CuPt2Ta [Pmmm] by PET-OMat-S (machine-learned potential) → VRH shear modulus G 92.26 GPa, aggregate Young's modulus Y (VRH) 244.1 GPa, VRH Poisson's ratio 0.323, polycrystalline longitudinal sound velocity 4.506 km/s, polycrystalline transverse sound velocity 2.304 km/s, elastic Debye temperature θ_D 310.5 K
Al2Hf4CF [P-3m1] by PET-MAD-S 1.6 (machine-learned potential) → VRH shear modulus G 67.61 GPa, aggregate Young's modulus Y (VRH) 169.4 GPa, elastic stiffness constant C11 219.5 GPa, elastic stiffness constant C12 60.38 GPa, elastic stiffness constant C13 81.38 GPa, elastic stiffness constant C33 152.7 GPa